Within r²SCAN, Mn_Ru at the Σ3 (112)[1-10] STGB in CsCl-type RuAl (substituting for Ru 1.3 Å from the boundary plane, one solute atom per 0.87 nm²) (remark: not checked against measurements; the host has moments that may be an artifact) is found to have a segregation energy E_seg (zero: solute substituting in bulk RuAl, negative: bound) of -0.29 eV.